compound	method	remark	log10 of the forward rate constant in s⁻¹ (200 °C)	log10 of the forward rate constant in s⁻¹ (300 °C)	log10 of the forward rate constant in s⁻¹ (400 °C)	log10 of the backward rate constant in s⁻¹ (300 °C, per site at unit coverages)
decomposition of adsorbed CH3C(C)CCH to adsorbed CH3CC and adsorbed CHC on the Ru(0001) surface	harmonic transition-state theory on optB88-vdW//rev-vdW-DF2	the same calculation in rev-vdW-DF2 missed its lab check on barriers	0.0	2.3	4.0	2.1
reaction Mo(CH3)Cp2Cl* → MoCp2Cl* + CH3* on Mo(110)	harmonic transition-state theory on RPBE//rev-vdW-DF2	the barrier may be far too high, as the path may not begin at the reactant's lowest pose; no saddle was found on the path	8.0	8.8	9.4	5.7